Calculated properties

Ca2Rh in I4/mmm | r2SCAN+rVV10 | colour CIELAB (L*): 78 | colour CIELAB (a*): 3 | colour CIELAB (b*): 1 | colour CIELAB (C*): 3
Sr2Zn4Ga in P21/m | r²SCAN | mean Bader basin volume (Sr): 20.0 Å³ | mean Bader basin volume (Zn): 22.2 Å³ | mean Bader basin volume (Ga): 27.9 Å³
antifluorite Li2Se in Fm-3m | r²SCAN | electron density of states mass: 0.81 m_e | effective density of conduction states at 300 K: 1.8e+19 per cm³ | distance to the next conduction band: 3.27 eV | hole mass: 1.0 m_e | hole density of states mass: 3.3 m_e | effective density of valence states at 300 K: 1.5e+20 per cm³
Ti2Sn in Pnma | r²SCAN (remark: With all its spins parallel, the crystal lies 2.4 meV per spin above this order in r2SCAN, which is far less than in the model. So its spins don't follow the model, and none of these values can be relied on) | Curie Weiss temperature: 37 K